ordered Ta0.2Nb0.8C (P-6m2, No. 187) was studied in optB88-vdW (remark: doubtful: it includes the strain energy of another functional's geometry), where its ΔH_f equals -0.3 eV/atom.